Computed values

r2SCAN meta-GGA run on Zn solute at the Σ5(310)[001] STGB in fcc Al, solute coverage of one atom per 1.01 nm² (remark: not checked against measurements) finished: E_seg^FS (substitutional site in bulk Al → most stable site on either fracture surface, negative = bound) = -0.32 eV